Calculated properties

formula	symmetry	method	remark	ΔEf [eV atom⁻¹]
YNbO4 (yttrium niobate)	#12	DFT (LDA)	doubtful: it includes the strain energy of another functional's geometry	-3.48
HgZn3Se3Te	R3m	r2SCAN+rVV10	-	-0.59
In3Al2NP4	#160	DFT-HSE06	doubtful: it includes the strain energy of another functional's geometry	-0.37
Sr2Cu2Al	#71	MACE-MPA-0 (machine-learned potential)	-	-0.16
BaAu2Sn	#166	MS-PBEl	-	-0.63
NbRhPtAg	#119	SevenNet-0 (machine-learned potential)	-	-0.33
ordered CdS0.5Se0.5	#141	DFT-HSE06	-	-0.63
CaSb2 (calcium diantimonide)	#63	PET-OMAD-S (machine-learned potential)	-	-0.66
InAlPSb	P2221	revTPSS	-	-0.15
Y2ScN2	#8	rMS-RPBEl	-	-1.31
Ba3SiSe5	#140	r2SCAN+D3(BJ)	-	-1.85
CuTl2PSe2	#119	PET-OMat-S (machine-learned potential)	-	-0.08